Simulation summary

VPt₈ (I4/mmm, #139), (1 1 0) surface, 5.9 Å thick film / HSEsol / density of electronic states g(E) within roughly 0.2 eV on either side of the Fermi level: 0.555 states/eV per atom
TaW₂MoSe₈ (Cm, #8), neutral missing tungsten atom (site 1 of 2), 24-atom cell, chemical potentials of the pure elements / r2SCAN+D3(BJ) / formation enthalpy: 4.76 eV